Q: What does GGA-PBEsol give for Cs2PdH2 (I4/mmm)?
A: The wavenumber of the most intense Raman band in the region above 50 cm⁻¹ is 84 cm-1, the absolute Raman efficiency of the dominant line at wavenumbers greater than 50 cm⁻¹ is 880.5 10⁻⁹ per cm and steradian, the Raman efficiency summed over all non-longitudinal modes above 50 cm⁻¹ is 1511.2 10⁻⁹ per cm and steradian, the area of the strongest Raman peak normalized to the total area above 50 cm⁻¹ (LO phonons omitted) is 58 % and the frequency of the highest optical mode at q = 0 neglecting LO–TO splitting is 1698 cm-1.